* D019 Mg<sub>3</sub>Al: r²SCAN imaginary dielectric function ε<sub>2</sub> (interband only) at 0.5 eV 109, imaginary dielectric function ε<sub>2</sub> (interband only) at 0.75 eV 95, imaginary dielectric function ε<sub>2</sub> (interband only) at 1 eV 81, imaginary dielectric function ε<sub>2</sub> (interband only) at 1.25 eV 41, imaginary dielectric function ε<sub>2</sub> (interband only) at 1.5 eV 33, imaginary dielectric function ε<sub>2</sub> (interband only) at 2 eV 18
* Ca1 Ga1 Ir1 (Pnma): r²SCAN imaginary dielectric function ε<sub>2</sub> (interband only) at 3 eV 10, imaginary dielectric function ε<sub>2</sub> (interband only) at 5 eV 5.6
* Au1 Sr2 Zn2 (Amm2): r²SCAN imaginary dielectric function ε<sub>2</sub> (interband only) at 3 eV 7.5, imaginary dielectric function ε<sub>2</sub> (interband only) at 5 eV 3.6
* Ca1 La3 Sn12 (P4/mmm): r²SCAN imaginary dielectric function ε<sub>2</sub> (interband only) at 0.5 eV 77, imaginary dielectric function ε<sub>2</sub> (interband only) at 0.75 eV 59, imaginary dielectric function ε<sub>2</sub> (interband only) at 1 eV 63, imaginary dielectric function ε<sub>2</sub> (interband only) at 1.25 eV 44, imaginary dielectric function ε<sub>2</sub> (interband only) at 1.5 eV 33, imaginary dielectric function ε<sub>2</sub> (interband only) at 2 eV 20
* B4 Pt1 Sc1 (Pbam): r²SCAN imaginary dielectric function ε<sub>2</sub> (interband only) at 3 eV 14, imaginary dielectric function ε<sub>2</sub> (interband only) at 5 eV 7.9
* La2Pt4Zn3Al (P-4m2): r²SCAN imaginary dielectric function ε<sub>2</sub> (interband only) at 0.5 eV 91, imaginary dielectric function ε<sub>2</sub> (interband only) at 0.75 eV 68, imaginary dielectric function ε<sub>2</sub> (interband only) at 1 eV 49, imaginary dielectric function ε<sub>2</sub> (interband only) at 1.25 eV 25, imaginary dielectric function ε<sub>2</sub> (interband only) at 1.5 eV 18, imaginary dielectric function ε<sub>2</sub> (interband only) at 2 eV 12
* Al2 Co1 Mn2 Ni2 Pt1 (P-4m2): r²SCAN imaginary dielectric function ε<sub>2</sub> (interband only) at 0.5 eV 34, imaginary dielectric function ε<sub>2</sub> (interband only) at 0.75 eV 16, imaginary dielectric function ε<sub>2</sub> (interband only) at 1 eV 11, imaginary dielectric function ε<sub>2</sub> (interband only) at 1.25 eV 9.6, imaginary dielectric function ε<sub>2</sub> (interband only) at 1.5 eV 9.3, imaginary dielectric function ε<sub>2</sub> (interband only) at 2 eV 13
* ordered Hf<sub>0.2</sub>Zr<sub>0.8</sub>C (I4/mmm): r²SCAN imaginary dielectric function ε<sub>2</sub> (interband only) at 3 eV 10, imaginary dielectric function ε<sub>2</sub> (interband only) at 5 eV 9.4